Calculated properties

At the r2SCAN level, IrBe₅ [#216] shows a reflectance (λ = 450 nm) of 34 %, a reflectance (λ = 550 nm) of 29 %, a reflectance (λ = 633 nm) of 17 % and a reflectance (λ = 650 nm) of 33 %.
At the r2SCAN level, CuInTiSe₃ [#63] shows an In NQCC (absolute value) of 28.9 MHz, a highest-frequency In NQR line of 4.82 MHz, an EFG Vzz (Ti) of -1.84 ×10²¹ V/m², a ηQ(Ti) of 0.99, a Ti NQCC (absolute value) of 11.0 MHz and a highest-frequency Ti NQR line of 2.11 MHz.
According to HSE06, Bi2MgS4 [C2/m] has a calculated minimum direct band gap of 2.46 eV, a calculated band gap in the presence of spin-orbit coupling of 1.80 eV and a calculated spin-orbit-corrected direct band-gap energy of 1.91 eV.
According to r²SCAN+rVV10, Tl₃US₄ [#65] has a volume of 27.8 A^3/atom.
According to r2SCAN, Sc₂ZnGa₃ [#69] has an elastic shear modulus of 66.8 GPa, a Young's modulus E of 161 GPa, a Poisson's ratio σ of 0.21, a ρ of 5.81 g/cc, a bulk modulus of 88.4 GPa and an elastic anisotropy index Aᵁ of 0.40.
According to r2SCAN, TaP₂ [#12] has a mean Ta Bader volume of 12.4 Å³ and a mean P Bader volume of 17.7 Å³.
According to r2SCAN, BaAgGa₂Ge [#44] has an elastic modulus c11 of 91.6 GPa, an elastic modulus c12 of 36.8 GPa, an elastic modulus c13 of 44.4 GPa, an elastic modulus c22 of 88.7 GPa, an elastic modulus c23 of 37.2 GPa and an elastic modulus c33 of 92.4 GPa.
According to r2SCAN, La₂Cu₂AsO₂S [#99] has an unscreened plasma energy of the conduction electrons of 2.52 eV, a lowest bare plasma energy over all polarisations of 0.31 eV, a lowest plasmon energy of 1.22 eV, a spectral width of the transmission window above the plasmon of 0.00 eV, a solar energy absorption of an opaque layer of 71 % and a T_vis of a 10 nm film of 77 %.
At the r²SCAN+rVV10 level, Cs₂YGaBr₆ [#14] shows a mean Bader effective charge QB of Cs of 0.87 e, a mean Bader effective charge QB of Y of 2.08 e, a mean Bader effective charge QB of Ga of 0.70 e and a mean Bader effective charge QB of Br of -0.75 e.
According to r2SCAN, LaPd₅Sb₂ [#71] has a Drude plasma frequency of 3.35 eV, a square root of the mean-square Fermi velocity of 3.87 ×10⁵ m/s, a ρ0λ product of 18.3 ×10⁻¹⁶ Ω m², a min. plasma freq. of 2.91 eV, a largest intraband plasma frequency of 3.97 eV and a best-axis ρλ of 13.1 ×10⁻¹⁶ Ω m².
According to HSE06, Cs₂CeS₂Cl₂ [#139] has a calculated bandgap of 1.37 eV.
At the HSE06 level, CaPd₂F₁₁ [#140] shows a max. abs. magnetic moment per Pd atom (within atomic spheres) of 0.19 μ_B and a max. abs. magnetic moment per F atom (within atomic spheres) of 0.12 μ_B.